Simulation summary

CH3C(CH)CC(CH)CH3* → CH3C(C)CC(CH)CH3* + H* on Ru(10-11) / r²SCAN+rVV10//rev-vdW-DF2 (remark: not checked against measurements) / reaction energy (each species adsorbed separately) -0.34 eV